Calculated properties

K2Mn(CO3)2 (R-3m) by r2SCAN+U => bulk modulus K 61 GPa
trigonal KDyMgBr6 (P-31c, trigonal) by r2SCAN+rVV10 => d_NN(Mg–Br) 2.68 Å, d_NN(Dy–Br) 2.79 Å, d_NN(K–Br) 3.22 Å
CuPt2F12 (P-1) by r2SCAN+U+rVV10 => ρλ product along the least favorable axis 128 ×10⁻¹⁶ Ω m², transport spin polarization -100 %
YbPu(PO4)2 (C2) by DFT-r2SCAN => Yb magnetic moment -0.68 μB, Pu magnetic moment 4.26 μB
monoclinic TiH2Se2 (C2/m, monoclinic) by r2SCAN+rVV10 => absorption cross section per particle volume (C_abs/V) for a small sphere immersed in water, 400 to 700 nm 17 μm²/μm³, absorption cross section per particle volume (C_abs/V) for a small sphere immersed in water, 700 to 1350 nm 3.9 μm²/μm³
tetragonal Nb2MoRh (P4/mmm, tetragonal) by DFT-r2SCAN => unscreened Drude plasma frequency ħω_p 5.12 eV, minimum unscreened plasma energy over polarizations 5.07 eV, energy of the lowest plasmon mode 11.35 eV, plasmonic quality factor −ε_1/ε_2 at 633 nm 0.14, solar-weighted absorptance of an optically thick sample 35 %, light transmittance τ_v of a 10 nm layer 11 %
orthorhombic ScWCr (Imma, orthorhombic) by DFT-r2SCAN => average Sc Bader charge 1.50 e, average W Bader charge -1.30 e, average Cr Bader charge -0.19 e
Y3IrAg2 (Cmmm) by DFT-r2SCAN => formation energy from the elements -0.54 eV/atom
Ba2Au3Ga (Pmm2) by DFT-r2SCAN => reflectivity (450 nm) 46 %, reflectivity (550 nm) 45 %, reflectivity (633 nm) 50 %, reflectivity (650 nm) 53 %
tetragonal Ba2Au3Zn4Ga (P-4m2, tetragonal) by DFT-r2SCAN => spectral width of the indefinite-permittivity range 0.00 eV, interband ε_2 averaged over 800–2500 nm 40
monoclinic Sr2Ir2In3 (C2/m, monoclinic) by DFT-r2SCAN => bulk modulus K 71 GPa
monoclinic Ba2CaIn2Bi4 (C2/m, monoclinic) by r2SCAN+rVV10 => imaginary part of the interband dielectric function at 3 eV 18, imaginary part of the interband dielectric function at 5 eV 6.0